Calculated properties

- La4Co2Cu (Cmcm): DFT-r2SCAN formation energy 0.05 eV per atom
- Ba5Ga3 (I4/mcm): DFT-r2SCAN formation energy -0.35 eV per atom
- La3Pd3Au2 (P-62m): DFT-r2SCAN formation energy -0.92 eV per atom
- Ba2IrSbN (P4/mmm): r2SCAN+rVV10 formation energy -0.86 eV per atom
- CoNi3Al4 (P4/mmm): DFT-r2SCAN formation energy -0.64 eV per atom
- CsCuPaSe3 (Cmcm): r2SCAN+rVV10 formation energy -1.39 eV per atom
- Cu3Zn3Ga (Cmmm): DFT-r2SCAN formation energy -0.07 eV per atom
- Ba2LaHfO6 (C2/m): DFT-r2SCAN formation energy -3.22 eV per atom
- AuGe (Fddd): DFT-r2SCAN formation energy 0.14 eV per atom
- Y2Ge3 (P4/mbm): DFT-r2SCAN formation energy -0.75 eV per atom
- CrRh12Zn3 (P4/mmm): DFT-r2SCAN formation energy -0.14 eV per atom
- C17H14FNO3 (P2_1): r2SCAN+rVV10 formation energy -0.23 eV per atom
- BaReO4 (I4_1/a): DFT-r2SCAN formation energy -2.35 eV per atom
- GeAsTe3 (P-31m): r2SCAN+rVV10 formation energy -0.02 eV per atom
- NbRu3 (I4/mmm): DFT-r2SCAN formation energy -0.09 eV per atom
- CaNb2Ga4 (I4/mmm): DFT-r2SCAN formation energy -0.41 eV per atom
- C16H20N2O2 (P2_1): r2SCAN+rVV10 formation energy -0.16 eV per atom
- Li5RhO4 (P2/m): DFT-r2SCAN formation energy -1.75 eV per atom
- Ra3P2S8 (P-3m1): r2SCAN+rVV10 formation energy -1.48 eV per atom
- Cu2TiAl (Fm-3m): DFT-r2SCAN formation energy -0.34 eV per atom
- CoNi12Ga3 (P4/mmm): DFT-r2SCAN formation energy -0.21 eV per atom
- Rb2NpF6 (Cmcm): DFT-r2SCAN formation energy -3.63 eV per atom
- Ba6RhPd2Pt (R3): DFT-r2SCAN formation energy -0.46 eV per atom
- CsHg2Br (P2_1/m): r2SCAN+rVV10 formation energy -0.88 eV per atom